DFT results

r2SCAN ΔSCF on r2SCAN+rVV10 geometries gives a Zr atom (in Cl3Zr; bonded to 3 Cl, and to 3 O of the surface) of reacted ZrCl4 (split into Cl3Zr (on O) and Cl (with no bond to the surface)) on Si(111) with a full monolayer of OH in on-top sites (adsorption density 0.87 nm⁻²) (remark: not checked against measurements; an idealized termination; other products may be lower; less sure, as electrons probably drifted into a level that the hole pulls down; less sure for a transition metal in a compound) a Zr 3d5/2 binding energy shift relative to Zr bonded to 4 Cl in gas-phase ZrCl4 of -2.36 eV and a Zr 3d5/2 BE shift due to final-state effects, referenced to Zr with 4 bonded Cl neighbors in ZrCl4 vapor of -1.55 eV. r2SCAN ΔSCF on r2SCAN+rVV10 geometries predicts that a surface Zr atom (bonded to 6 O, and to N of the adsorbate; 1.0 Å below the adsorbate-free surface's top heavy atom) beside the adsorbed product of the step O-H* + Zr(NMe2)4 → O-Zr(NMe2)3* + HNMe2 on hydroxyl-covered monoclinic ZrO2(001) with a bridging OH density of 7.5 × 10¹⁴ cm⁻² (adsorption density 0.93 nm⁻²) (remark: its lab check passed, but had no case like this; the product may have lower forms; less sure for a transition metal in a compound) has a Zr 3d5/2 relative binding energy (substrate line set to zero) of -0.14 eV, a Zr 3d5/2 XPS shift due to initial-state effects, measured from the substrate's own peak of -0.15 eV and a final-state contribution to the Zr 3d5/2 core-level shift relative to the substrate peak of 0.01 eV. PBEsol ΔSCF on r2SCAN+rVV10 geometries gives a Zr atom (bonded to 4 Cl, and to 3 Co of the surface) of intact adsorbed ZrCl4 on bare Co(0001) slab (adsorption density 1.19 nm⁻²) (remark: not checked against measurements; about the mean of a spin-split line; less sure for a transition metal in a compound) a shift in Zr 3d5/2 core ionisation energy (binding energy plus adsorbate-free surface work function) relative to zirconium attached to 4 Cl in ZrCl4 gas of -3.78 eV. r2SCAN ΔSCF on r2SCAN+rVV10 geometries gives a Zr atom (in Cl3Zr; bonded to 3 Cl, and to 3 Ge of the surface) of the adsorbed product of the step ZrCl4 → ZrCl3* + Cl* on clean Ge(100)-p(2×2) surface with asymmetric dimers (adsorption density 0.78 nm⁻²) (remark: not checked against measurements; the product may have lower forms; less sure, as electrons probably drifted into a level that the hole pulls down; less sure for a transition metal in a compound) a Zr 3d5/2 binding energy shift relative to Zr bonded to 4 Cl in gas-phase ZrCl4 of -3.76 eV and a Zr 3d5/2 BE shift due to final-state effects, referenced to Zr with 4 bonded Cl neighbors in ZrCl4 vapor of -2.80 eV.